{"formula": "C13H12N2O4", "sg": "P21", "xc": "r2SCAN+rVV10", "conduction-band effective mass along a [m_e]": 1.9, "conduction-band effective mass along b [m_e]": 20}
{"formula": "Sc-Mg-Au-Al compound ScMgAu4Al2", "sg": "R-3m", "xc": "r²SCAN", "average volume per atom [A^3/atom]": 17}
{"formula": "La-Pd-Al compound LaPd6Al", "sg": "P4/mmm", "xc": "r²SCAN", "density of states at the Fermi energy [per eV per atom]": 0.39}
{"formula": "scandium palladium antimonide Sc6PdSb2", "sg": "P-62m", "xc": "r²SCAN", "real part of the dielectric function at 633 nm": 1.3, "imaginary part of the dielectric constant at a wavelength of 633 nm": 11}
{"formula": "La-Ru-Rh-Pt compound La6RuRhPt2", "sg": "R3", "xc": "r²SCAN", "DOS at EF with SOC [per eV per atom]": 0.68, "spin-orbit-corrected cohesive energy E_coh [eV per atom]": 5.20}
{"formula": "Mg2BaSi2O7", "sg": "C2/c", "xc": "r²SCAN", "elastic constant C11 [GPa]": 98.1, "elastic constant C12 [GPa]": 27.4, "elastic constant C13 [GPa]": 58.3, "elastic constant C22 [GPa]": 124, "elastic constant C23 [GPa]": 56.8, "elastic constant C33 [GPa]": 140}
{"formula": "barium manganese nitride Ba5MnN5", "sg": "C2/m", "xc": "r²SCAN", "elastic constant C44 [GPa]": 7.8, "elastic constant C55 [GPa]": 17.8, "elastic constant C66 [GPa]": 28.9, "elastic constant C15 [GPa]": -0.2, "elastic constant C25 [GPa]": -2.2, "elastic constant C35 [GPa]": 5.4}
{"formula": "CdZn2S3", "sg": "Cc", "xc": "r²SCAN", "elastic constant C46 [GPa]": -10.9}
{"formula": "CsSc2F7", "sg": "Cmmm", "xc": "r²SCAN", "formation energy from the elements [eV per atom]": -4.0}
{"formula": "HfNbCu2Sn4", "sg": "P4mm", "xc": "r²SCAN", "bulk modulus K [GPa]": 113}
{"formula": "BaLiCsP2O7", "sg": "P2_1/c", "xc": "r²SCAN", "electron occupation of the 2p subshell per oxygen atom": 5.1, "occupied O 2p band center relative to the valence band maximum [eV]": -2.41}
{"formula": "Ag4SeS", "sg": "I4_1md", "xc": "r2SCAN+rVV10 shifted to the HSE06 gap", "computed absorption onset energy minus bandgap [eV]": 1.16, "photon energy hν at the 10 per micron onset of direct absorption [eV]": 2.68, "optical absorption coefficient for vertical transitions at a wavelength of 589 nm [per μm]": 1.2, "ideal solar conversion efficiency of a 0.5 micron thick PV cell without phonon-assisted absorption [%]": 8.4}